DFT results

Zn6S2TeSe3 (P1) by DD-RSH-CAM -> calculated smallest direct gap 2.955 eV
BaLaNi2P2 (P-3m1), on the lattice of BaLaNi2As2 by SevenNet-l3i5 (machine-learned potential) (remark: without LO-TO splitting) -> highest zone-center phonon frequency 204 cm⁻¹
SrAgSCl (P4/nmm), -1.2% uniaxial strain along [001] by DFT (PBEsol) -> volume 21.9 Å³ per atom
PbWF6 (Fm-3m) by DFT-LDA -> elastic constant C11 168.8 GPa, elastic constant C12 18.06 GPa, elastic constant C44 -1.82 GPa
Ge6Se5Te (C2/m) by PET-OMAD-S (machine-learned potential) -> volume 22.2 Å³ per atom
TiVMoIr (F-43m) by r2SCAN meta-GGA -> resistivity at 300 K 18.7 μΩ cm
Mg3Pt2Au (P4/mmm), +0.75% biaxial strain in the (110) plane by r2SCAN meta-GGA -> strain normal to the (110) plane -0.741 %
RbMgInF4 (I4mm) by rev-vdW-DF2 -> hole mass (harmonic mean over directions) 1.086 m_e
ordered Mo0.75W0.25O3 (P4) by HSE06 hybrid DFT -> calculated band gap 1.28 eV
RbIrF6 (R-3m) by DFT-LDA -> largest spin moment on one atom 1.219 μB
Ti2Bi (I4/mmm), +2% biaxial strain in the (100) plane by HISS -> volume 19.8 Å³ per atom
CuBiW2O8 (P1), +1% biaxial strain in the (001) plane, other dimensions held by r2SCAN meta-GGA -> static dielectric constant 58.7